DFT results

NbTaSi (space group Fmmm, #69) by DFT (r2SCAN) => permittivity at 633 nm (ε1) 7.1, permittivity at 633 nm (ε2) 25
TiNi4Ga (space group C2/m) by DFT (r2SCAN) => reflectance (450 nm) 59 %, reflectance (550 nm) 54 %, reflectance (633 nm) 51 %, reflectance (650 nm) 51 %
Cr8O21 (space group P-1) by r2SCAN+U => electron mass (at 8° from b) 10 m_e, electron mass (at 14° from the normal to the ab plane) 42 m_e
ThLaN2I (space group P21/m, #11) by r2SCAN+rVV10 => electrons per atom (filled shells, Th 5f) 0.7, band centre from the valence band top (filled shells, Th 5f) -1.24 eV, electrons per atom (filled shells, N 2p) 3.8, band centre from the valence band top (filled shells, N 2p) -1.45 eV, electrons per atom (filled shells, I 5p) 5.3, band centre from the valence band top (filled shells, I 5p) -3.40 eV
CoNi2Ge (space group P4/mmm, #123) by DFT (r2SCAN) => colour CIELAB (L*) 84, colour CIELAB (a*) 0.00, colour CIELAB (b*) 4, colour CIELAB (C*) 4
Zr2CBi (space group R-3m, #166) by DFT (r2SCAN) => interband ε2 (3 eV) 9.5, interband ε2 (5 eV) 12
K2ZnCr4O14·2H2O (space group P-1, #2) by DFT (r2SCAN) => electron mass (at 6° from [1−10]) 6.3 m_e, electron mass (at 2° from [110]) 6.6 m_e
Au5PtPd6 (space group Immm, #71) by DFT (r2SCAN) => states at Fermi level with spin-orbit coupling 0.94 per eV per atom